compound & symmetry & system & theory & result \\
\hline
AsLa2Ni2Si & P-6m2 & - & GGA-PBEsol & formation energy per atom -0.90 eV/atom \\
Pb3Se2Sn3Te4 & C2/m & -1.5% biaxial strain in the (010) plane & HSE06 hybrid DFT & calculated lowest direct band-gap energy E_dir 0.407 eV \\